DFT results

According to r2SCAN+rVV10 with the gap of HSE06, with independent particles, MgNa2GeTe4 in I-4 has a film's extinction coefficient k at 248 nm of 1.67 and a film's refractive index n at 248 nm of 2.69.
At the r2SCAN with the gap of HSE06, with independent particles level, delafossite AgRhO2 in R-3m shows a film's extinction coefficient k at 248 nm of 1.44 and a film's refractive index n at 248 nm of 2.82.